α-cristobalite SiO<sub>2</sub>(101) surface with 4.9 single silanol groups per nm², band of the bend of OH bonded to Si (one mode per cell) at the reacting site after the step O-H* + Hf(NEt2)4 → O-Hf(NEt2)3* + HNEt2, cell covering 1.6 square nanometres by PBEsol (remark: such values missed their lab check in r2SCAN+rVV10; the product may have lower forms) => wave number (harmonic) 1295 cm-1